Computed values

Re7V (P4/mmm) was studied in vdW-DF-cx (remark: doubtful: it includes the strain energy of another functional's geometry), where its E_f equals 0.1 eV atom⁻¹. Within rMS-RPBEl, In2AgCuS3Te (Cm) (remark: doubtful: it includes the strain energy of another functional's geometry) is found to have an E_f of -0.3 eV atom⁻¹. Within r2SCAN+rVV10, Al6Rh2NiCo2Ru (Pmm2) is found to have an E_f of -0.8 eV atom⁻¹. Within mBEEF, Pt2RhRu5 (P3m1) (remark: doubtful: it includes the strain energy of another functional's geometry) is found to have an E_f of 0.0 eV atom⁻¹.